Compound, Symmetry, System, Theory, Remark, Ionization potential [eV]
ZnLiNaSe₂, #12, "(010) facet, 6.1 Å thick film", r2SCAN meta-GGA, -, 4.77
WScN₃, #11, "(010) facet, 5.2 Å thick film", DFT (PBEsol), -, 4.25
CdCa₂O₃, #71, "(001) facet, 15.0 Å thick film", DFT-LDA, -, 3.29
Ru₂ScKO₆, #44, "(100) facet, 5.6 Å thick film", HSE06 hybrid DFT, -, 4.68
PbAg₂Br₄, #12, "(110) facet, 8.5 Å thick film", HSE03, -, 6.82
Li₂TeCl₆, #162, "two-dimensional crystal, N = 2 layers", HISS+SOC, -, 8.04
HgCu₂GeSSe₃, #8, "(010) facet, 12.1 Å thick film", DFT (PBEsol), -, 5.33
ordered Mg₀.₅Cd₀.₅S, #8, "(010) facet, 10.2 Å thick film", TASK, -, 6.48
Al₂Ga₃P₂Sb₃, #8, "(010) facet, 4.1 Å thick film", HSE06 hybrid DFT, -, 5.61
Mo₃W₂S₂Se₈, -, two-dimensional crystal, DFT-LDA, -, 5.58
AgOF, #12, "(010) facet, 9.6 Å thick film", HISS, "doubtful: the cells may be in different spin or electronic states, so their differences needn't come from the stated change", 6.89
SnSrS₂, #11, "(010) facet, 10.4 Å thick film", HSE06 hybrid DFT, -, 4.07
aluminum oxide (Al₂O₃), #194, "(10-10) facet, 7.8 Å thick film", DFT (PBEsol), -, 6.30
BiSrO₂Cl, #11, "(010) facet, 8.4 Å thick film", r2SCAN meta-GGA, -, 5.73
Al₄InP₂As₃, #8, "(010) facet, 6.0 Å thick film", DFT-LDA, -, 5.51
WSSe, -, sheet, HSE06 hybrid DFT, -, 5.77
NiRb₂Sb₂, #63, "(100) facet, 14.7 Å thick film", r2SCAN meta-GGA, -, 2.61
ordered SrSe₀.₈Te₀.₂, #87, "(100) facet, 19.9 Å thick film", r2SCAN meta-GGA, -, 4.60
WLiRbO₄, #82, "(100) facet, 8.6 Å thick film", SG4, -, 6.70
SnPb₃S₄, #166, "(10-10) facet, 3.6 Å thick film", HSE06 hybrid DFT, -, 4.84
Cs2AgIrCl6, Fm-3m, "(110) surface, 14.2 Å film", sX-LDA, -, 6.81
BaI2O6, C2/c, "(010) surface, 7.9 Å film", HSE06 hybrid DFT, -, 7.48
In6PSb5, C2, "(100) surface, 13.6 Å film", HSE06 hybrid DFT, -, 4.93
LiC₂HO₂, #2, "(010) facet, 14.1 Å thick film", HSE12, -, 7.63